First-principles data

Formula, Symmetry, Functional, Theoretical direct band gap [eV]
Zn2ScAl3O8, Cm, DFT-PBEsol, 2.823